Calculated properties

crystal, space group, case, functional, EA [eV]
Ba2InIrO6, C2/m, "(20-1) surface, ending in In over Ba, from the bulk band edges", r2SCAN, 3.75